Calculated properties

Q: What does HSE06 (partly with r2SCAN force constants) + T-matrix give for Ni on C's site in C [Fd-3m] (charge -1, 3 unpaired electrons) (remark: not checked against measurements; leaves out scattering by the defect's spin or reorientation; from a small supercell, whose images affect the defect strongly)?
A: The ν_res for phonon scattering is 8.1 THz.

Task: estimate the r2SCAN + T-matrix result for a Cr_C center in beta-SiC (net charge +1 e, 3 unpaired e⁻, Cr relaxed off-site as in an interstitial-vacancy complex) (remark: not checked against measurements; the defect's scattering is probably a little low; a weak resonance can come from the cell's size; leaves out scattering by the defect's spin or reorientation).
Answer: ν_res for phonon scattering 4.2 THz

Q: What does PBEsol (partly with r2SCAN force constants) + T-matrix give for Sn on Ge's site in zinc-blende GeSi [F-43m] (ordered model, neutral) (remark: not checked against measurements; the real, disordered material conducts heat much less well)?
A: The ν_res for phonon scattering is 2.2 THz.

Task: estimate the PBEsol (partly with r2SCAN force constants) + T-matrix result for a Ba_Al center in AlN (charge state -1) (remark: not checked against measurements; the defect's scattering is probably a little low; a weak resonance can come from the cell's size; from a small supercell, whose images affect the defect strongly).
Answer: ν_res for phonon scattering 2.4 THz

Q: What does PBEsol (partly with r2SCAN force constants) + T-matrix give for an Al_i center in Si (charge state +1) (remark: not checked against measurements; from a small supercell, whose images affect the defect strongly)?
A: The ν_res for phonon scattering is 6.8 THz.

Task: estimate the r2SCAN + T-matrix result for Pd on Ga's site in zinc-blende GaAs [F-43m] (charge -1) (remark: not checked against measurements; the defect's scattering is probably a little low; a weak resonance can come from the cell's size; rough, as its electronic state depends on the k-points; rough, as an atom is too loosely held to be harmonic; sensitive to a small gap between the defect's levels).
Answer: ν_res for phonon scattering 1.0 THz

Task: estimate the PBEsol (partly with r2SCAN force constants) + T-matrix result for S on As's site in zinc-blende AlAs [F-43m] (charge +1) (remark: not checked against measurements; the defect's scattering is probably a little low; a weak resonance can come from the cell's size).
Answer: ν_res for phonon scattering 4.1 THz

Q: What does HSE06 (partly with r2SCAN force constants) + T-matrix give for a Ga_B center in cubic BN (charge state q = 0) (remark: not checked against measurements)?
A: The ν_res for phonon scattering is 7.3 THz.

Task: estimate the PBEsol (partly with r2SCAN force constants) + T-matrix result for Bi on Al's site in alpha-Al2O3 [R-3c] (neutral) (remark: not checked against measurements).
Answer: ν_res for phonon scattering 2.8 THz